AsIn<sub>4</sub>Sb<sub>3</sub> (P-43m, cubic); r2SCAN+rVV10; T<sub>vis</sub> (daylight, 10 nm thick film): 34 %; −ε<sub>1</sub>/ε<sub>2</sub> at 532 nm: 0.00; reflectance R at λ = 532 nm: 39 %; reflectance difference between polarizations at 532 nm: 0 points
Te<sub>4</sub>V<sub>3</sub> (C2/m, monoclinic); r2SCAN+rVV10; T<sub>vis</sub> (daylight, 10 nm thick film): 37 %; −ε<sub>1</sub>/ε<sub>2</sub> at 633 nm: 0.00; reflectance R at λ = 633 nm: 38 %; reflectance difference between polarizations at 633 nm: 5 points; mean interband contribution to Im ε between 800 and 2500 nm: 11.6; volume-normalized absorption cross-section of a small spherical particle in water, averaged over λ = 700–1350 nm: 4.8 μm² per μm³